DFT results

At the DFT (LDA) level, a nanosheet of HfSe5 [Cmcm] (2-layer slab) shows a vacuum work function of 5.31 eV.
According to DFT-r2SCAN, the (100) surface of Al2Ni2Y [I4/mmm] (7.9 Å slab) has a vacuum work function of 4.02 eV.
According to MVS, the (110) surface of Ag4Sc [I4/m] (13.8 Å slab) has a vacuum work function of 4.11 eV.
At the optB86b-vdW level, the (10-10) surface of LaPtPdIn [P63mc] (12.0 Å film) shows a vacuum work function of 3.61 eV.
According to optB88-vdW, the (100) surface of PdY2Ge [P21/m] (10.8 Å slab) has a vacuum work function of 3.23 eV.
At the DFT-HSE06 level, the (110) surface of VZr3HfN5 [I4mm] (4.5 Å slab) (remark: not the ground state) shows a vacuum work function of 2.39 eV.
At the DFT-r2SCAN level, W substituting for Nb in a sheet of Nb3Br8 (1 in 9) shows a vacuum work function of 4.53 eV.
According to rVV10, a nanosheet of LaTe2S [Cmcm] (2-layer slab) (remark: doubtful) has a vacuum work function of 4.97 eV.